DFT results

crystalline germanium (Fd-3m) with 2.0×10²⁰ cm⁻³ of phosphorus impurities occupying 0.463% of the lattice sites, periodic dopants in charge state q = 0, undoped lattice parameters from r2SCAN, w/o SOC, CB edge taken as E$_{c}$(L) by TASK on r2SCAN geometries (remark: not checked against measurements) => electron–dopant coupling strength (RMS matrix element × cell volume, Δk = 1.11 Å⁻¹, 0.03 eV from the CB edge) 74 eV Å³
tin-doped R3m InGaZnO$_{4}$ with a dopant concentration of 1.4×10²¹ cm⁻³ (11.1% of the gallium sites), gallium and zinc occupying different crystal layers, neutral dopant superlattice, r2SCAN cell parameters of the undoped host, SOC excluded by LAK on r2SCAN geometries (remark: not checked against measurements) => electron–dopant coupling strength (RMS matrix element × cell volume, Δk = 0.73 Å⁻¹, 1.51 eV from the CB edge) 110 eV Å³
heavily Sn-doped In$_{2}$O$_{3}$ (Ia-3) with 3.12% substitution on the In sublattice (9.5×10²⁰ cm⁻³), neutral dopants periodically arranged on sites of symmetry -3 with 6-fold oxygen coordination, undoped lattice constants from r2SCAN, SOC omitted by HSE06 on r2SCAN geometries (remark: not checked against measurements; another form is close in energy, and other methods may prefer it) => electron–dopant coupling strength (RMS matrix element × cell volume, Δk = 0.62 Å⁻¹, 1.21 eV from the CB edge) 56 eV Å³
Si3Ge (P-4m2) with Sn on 12.5% of the Ge sites (1.5×10²¹ cm⁻³), ordered alloy, periodic array of neutral dopants, at the undoped r2SCAN lattice, no spin-orbit coupling by HSE06 on r2SCAN geometries (remark: not checked against measurements) => electron–dopant coupling strength (RMS matrix element × cell volume, Δk = 1.14 Å⁻¹, 0.20 eV from the CB edge) 8 eV Å³
P6_3mc GaN with a substitutional S_N concentration of 6.1×10²⁰ cm⁻³ (1.39% of N sites), regularly spaced neutral dopants, constrained to the pristine r2SCAN cell, no SO coupling by LAK on r2SCAN geometries (remark: not checked against measurements) => electron–dopant coupling strength (RMS matrix element × cell volume, Δk = 0.40 Å⁻¹, 0.65 eV from the CB edge) 69 eV Å³
Mo-doped SnO$_{2}$ (P42/mnm, 2.08% of Sn sites substituted, 5.7×10²⁰ cm⁻³), regularly spaced neutral dopants, constrained to the pristine r2SCAN cell, no SO coupling by LAK on r2SCAN geometries (remark: not checked against measurements) => electron–dopant coupling strength (RMS matrix element × cell volume, Δk = 0.57 Å⁻¹, 1.07 eV from the CB edge) 78 eV Å³
In2O3 (Ia-3) with Nb on 3.12% of the In sites (9.5×10²⁰ cm⁻³), periodic array of neutral dopants, site beside 6 O, at the undoped r2SCAN lattice, site symmetry 2, no spin-orbit coupling by LAK on r2SCAN geometries (remark: not checked against measurements; another form is close in energy, and other methods may prefer it) => electron–dopant coupling strength (RMS matrix element × cell volume, Δk = 0.62 Å⁻¹, 1.21 eV from the CB edge) 36 eV Å³
Zn-site-doped ZnO (P63mc, [Nb]/([Nb]+[Zn]) = 6.25%, N_Nb = 2.6×10²¹ cm⁻³), regularly spaced neutral dopants, constrained to the pristine r2SCAN cell, no SO coupling by r2SCAN (remark: not checked against measurements) => electron–dopant coupling strength (RMS matrix element × cell volume, Δk = 0.60 Å⁻¹, 1.05 eV from the CB edge) 11 eV Å³